Simulation summary

| Formula | Space group | Method | Formation energy [eV per atom] |
|---|---|---|---|
| Sr2HfTiO6 | Amm2 | PBE | -3.27 |
| C3Ge3HfSi5 | Pm | PBEsol | 0.20 |